First-principles data

Compound & Space group & Method & Result \\
\hline
Rb2Nb6VCl18 & R-3 & r2SCAN+U & mean onsite force constant of the rubidium atoms 20 N/m; mean onsite force constant of the niobium atoms 294 N/m; mean onsite force constant of the vanadium atoms 97 N/m; mean onsite force constant of the chlorine atoms 97 N/m \\
MnInCr2O6 & P1 & r2SCAN+U & mean onsite force constant of the manganese atoms 282 N/m; mean onsite force constant of the indium atoms 278 N/m; mean onsite force constant of the chromium atoms 343 N/m; mean onsite force constant of the oxygen atoms 216 N/m \\
SnGe & F-43m & DFT-r2SCAN & mean onsite force constant of the tin atoms 151 N/m; mean onsite force constant of the germanium atoms 150 N/m \\
Zn₃BeSe₄ & P-43m & DFT-r2SCAN & mean onsite force constant of the zinc atoms 105 N/m; mean onsite force constant of the beryllium atoms 99 N/m; mean onsite force constant of the selenium atoms 147 N/m \\
BaBiF7 & Pa-3 & DFT-r2SCAN & mean onsite force constant of the barium atoms 78 N/m; mean onsite force constant of the bismuth atoms 601 N/m; mean onsite force constant of the fluorine atoms 118 N/m \\
2H-AuAlO₂ & P6₃/mmc & DFT-r2SCAN & mean onsite force constant of the gold atoms 195 N/m; mean onsite force constant of the aluminum atoms 296 N/m; mean onsite force constant of the oxygen atoms 254 N/m \\
TiGe₂O₆ & C2/c & DFT-r2SCAN & mean onsite force constant of the titanium atoms 393 N/m; mean onsite force constant of the germanium atoms 585 N/m; mean onsite force constant of the oxygen atoms 288 N/m \\
Ga7AlSb8 & F-43m & r2SCAN+rVV10 & mean onsite force constant of the gallium atoms 129 N/m; mean onsite force constant of the aluminum atoms 139 N/m; mean onsite force constant of the antimony atoms 154 N/m \\